Calculated properties

B2BiAs [P-4m2]; r2SCAN+rVV10; ΔEf 0.44 eV atom⁻¹